Computed values

When the reaction Si-Si + H2S → Si-SH + H-Si of one molecule with one Si-Si bond in amorphous SiC:H with a hydrogen content of 42 at.% (simulation cell Si40C44H60) (attack on Si bonded to 3 C and 1 Si at one representative 2.47 Å bond, displacing Si bonded to 3 C and 1 Si at 101°, 110° and 119° to the breaking bond) is calculated with rev-vdW-DF2 on r²SCAN+rVV10 geometries (remark: the same calculation in r2SCAN+rVV10 missed its lab check on reaction energies; the glass is a bond-switching model), the Δ_rE relative to the infinitely separated molecule and glass, negative if exoergic is 0.54 eV.